molybdenum dioxydifluoride (space group P3̄) | r2SCAN meta-GGA | formation energy -2.4 eV per atom; vs experimental value: MoO2F2 (phase not stated): formation enthalpy -1200 kJ/mol (298 K)
beryllium arsenide (space group P4̄m2) | r2SCAN meta-GGA | formation energy -0.2 eV per atom
LiCuMn₅Te₈ (space group P3m1) | r2SCAN meta-GGA | formation energy -0.5 eV per atom
MnPtSi (space group F4̄3m) | r2SCAN meta-GGA | formation energy -0.6 eV per atom
Ge₉Si (space group Imm2) | r2SCAN meta-GGA | formation energy 0.0 eV per atom
SrPbHg₆Ti₈O₂₄ (space group R3̄) | r2SCAN meta-GGA | formation energy -2.3 eV per atom
NiGeTe (space group P213) | r2SCAN meta-GGA | formation energy -0.1 eV per atom
BaS₂O₆F₂ (space group P3̄m1) | r2SCAN meta-GGA | formation energy -2.1 eV per atom